DFT results

ScGaO3 [No. 161], -1% uniaxial strain parallel to [0001] / DFT-PBE (remark: doubtful) / orientationally averaged effective hole mass (harmonic average) 2.015 m₀